Computed values

We ran rev-vdW-DF2 on a neutral H_{i} center in La1 Mg1 Ru1 (P31m) (27-atom cell, from the pure elements) (remark: doubtful: it includes the strain energy of another functional's geometry) and found that its formation energy is -0.33 eV.